## Na3Ta2NbN6 (space group C2/m)
r2SCAN results
electron band mass: 0.70 m₀

## alpha-aluminium sulfide (space group P6₁, no. 169)
r2SCAN results
electron band mass: 0.64 m₀

## cesium tungstate (space group C2/m, no. 12)
r2SCAN results
electron band mass: 0.52 m₀

## BiRbS₂ (space group R3m, no. 160)
r2SCAN+rVV10 results
electron band mass: 0.27 m₀

## Bi₂O₁₃P₄ (space group C2/c, no. 15)
r2SCAN results
electron band mass: 1.50 m₀

## Ni3Ti3Te2O16 (space group Cm)
r2SCAN+U results
electron band mass: 3.50 m₀

## I₄MgNi (space group P2/m, no. 10)
r2SCAN+U+rVV10 results
electron band mass: 4.70 m₀

## In2SeS (space group R3m)
r2SCAN+rVV10 results
electron band mass: 0.29 m₀

## gallium vanadate (space group C2/m, no. 12)
r2SCAN results
electron band mass: 2.70 m₀

## Ba₂O₁₀W₃ (space group C2/m, no. 12)
r2SCAN+U results
electron band mass: 2.20 m₀

## CaMnO₂ (space group Pmmn, no. 59)
r2SCAN+U results
electron band mass: 0.39 m₀

## C₁₇H₁₄S (space group P1̄, no. 2)
r2SCAN+rVV10 results
electron band mass: 2.90 m₀

## C₄H₁₀Cl₄S₂Te (space group P2₁, no. 4)
r2SCAN+rVV10 results
electron band mass: 2.10 m₀

## CaH₆K₂Mg (space group Fm3̄m, no. 225)
r2SCAN results
electron band mass: 0.57 m₀

## C₇H₁₂ClCuN₅O₆ (space group P1̄, no. 2)
r2SCAN+rVV10 results
electron band mass: 41.00 m₀

## C₂H₁₀N₂Nd₂O₁₆S₄ (space group P1̄, no. 2)
r2SCAN+rVV10 results
electron band mass: 4.40 m₀

## AgBi₂InSe₅ (space group Cmc2₁, no. 36)
r2SCAN+rVV10 results
electron band mass: 0.41 m₀

## CdI₄Mn (space group C2/m, no. 12)
r2SCAN+U+rVV10 results
electron band mass: 0.60 m₀

## CsNdS₄ (space group P4/nbm, no. 125)
r2SCAN+rVV10 results
electron band mass: 0.59 m₀

## Na2MgNpSe4 (space group P2/m)
r2SCAN results
electron band mass: 8.10 m₀

## C₄H₈ClLiO₂ (space group P2₁2₁2₁, no. 19)
r2SCAN+rVV10 results
electron band mass: 1.70 m₀

## InNbO4 (space group Cmcm)
r2SCAN results
electron band mass: 0.80 m₀

## NaRbSe₃ (space group Cmc2₁, no. 36)
r2SCAN+rVV10 results
electron band mass: 0.57 m₀

## BF₆InSn (space group C2, no. 5)
r2SCAN+rVV10 results
electron band mass: 1.10 m₀